| Crystal | Symmetry | Case | Theory | Remark | Result |
|---|---|---|---|---|---|
| double perovskite Ba2MnWO6 | - | neutral V_{Mn}, manganese-rich environment | r²SCAN+U | - | formation enthalpy 3.97 eV |
| Sb4Se3S3 | Pmc21 | interstitial H | DD-RSH-CAM | - | (+1/-1) level relative to the valence band maximum 1.15 eV; (+1/-1) level's depth below the conduction band minimum 0.29 eV |
| Ga7AlP8 | F-43m | P vacancy, site 16e at 0.88 0.88 0.88 | r²SCAN with HSE06 band edges | further charges may be stable | (-1/-3) level relative to the valence band maximum 1.72 eV; (-1/-3) level's depth below the conduction band minimum 0.55 eV |
| ScTi2Sn intermetallic | Cmcm, #63 | (010)-oriented surface, Sc-terminated, with Sn beneath | r2SCAN meta-GGA | - | isotropic surface stress f (tensile positive) 0.7 N/m |
| silver niobium sulfide Ag3NbS4 | P-43m, #215 | F_{S} | r²SCAN+rVV10 with HSE06 band edges | - | unpaired-spin count for q = +1 0.00; unpaired-spin count for q = 0 1; unpaired-spin count for q = -1 0.00 |
| 2H-MoTe2 | - | Mo_{i} | r²SCAN+rVV10 with HSE06 band edges | - | zero-phonon line for electron capture in charge state +2 0.73 eV; lattice reorganization energy λ (e⁻ capture, initial q = +2) 0.04 eV; emission peak energy for radiative electron capture in charge state +2 0.70 eV; emission FWHM at 300 K for electron capture in charge state +2 0.10 eV |
| pseudocubic Si3P4 | P-43m, #215 | S_{P} | HSE06 hybrid DFT | further charges may be stable | (+1/0) level relative to the valence band maximum 0.97 eV; (+1/0) level's depth below the conduction band minimum 0.04 eV |
| Pd5ZnSe | P4/mmm | (101) surface, ending in half a plane of Pd over Pd and Pd | r2SCAN meta-GGA | - | E_vac − E_F 4.59 eV |
| ZnBr2 | I41/acd | interstitial Br | HSE06 hybrid DFT | - | (+1/0) level relative to the valence band maximum 1.92 eV; (+1/0) level's depth below the conduction band minimum 2.59 eV; (0/-1) level relative to the valence band maximum 2.13 eV; (0/-1) level's depth below the conduction band minimum 2.39 eV |
| barium gallium fluoride BaGaF5 | P2_12_12_1, #19 | Sn_{Ga}, under the most favorable growth conditions for the defect | r²SCAN with HSE06 band edges | - | formation energy with the Fermi level at midgap -0.08 eV |
| (010)-oriented BaCu2SnSeS3 surface | P1, #1 | terminated by half a layer of Ba, with Se beneath, from the bulk band edges | r²SCAN+rVV10 | - | electron affinity χ 2.50 eV |
| yttrium molybdenum oxide Y2Mo4O15 | P2_1/c, #14 | V_{O}, 4e (0.28, 0.65, 0.08) | r²SCAN with HSE06 band edges | further charges may be stable | unpaired-spin count for q = +2 0.00; unpaired-spin count for q = +1 1 |
| Gd0.5Y1.5WO6 | P2_12_12_1, #19 | random solid solution | HSE06 hybrid DFT | - | calculated bandgap energy 4.95 eV |
| Cu3GaAl2Se6 | C2 | Se vacancy, site 4c at 0.08 0.12 0.17 | r²SCAN with HSE06 band edges | - | (+2/0) level relative to the valence band maximum 0.35 eV; (+2/0) level's depth below the conduction band minimum 1.56 eV; (0/-1) level relative to the valence band maximum 1.37 eV; (0/-1) level's depth below the conduction band minimum 0.54 eV; (-1/-2) level relative to the valence band maximum 1.78 eV; (-1/-2) level's depth below the conduction band minimum 0.14 eV |
| Sr2Sn | Pnma | interstitial Li | HSE06 hybrid DFT | - | (+1/0) level relative to the valence band maximum 0.59 eV; (+1/0) level's depth below the conduction band minimum 0.00 eV |
| ordered Hg0.5Cd0.5O | C2/m, #12 | N_{O} | HSE06 hybrid DFT | The perfect crystal gains by a distortion that a defect or a carrier set off in another calculation, so it is probably unstable at 0 K, and these numbers are for the undistorted form | full width at half maximum of the emission band at 300 K for hole capture at charge -1 0.41 eV |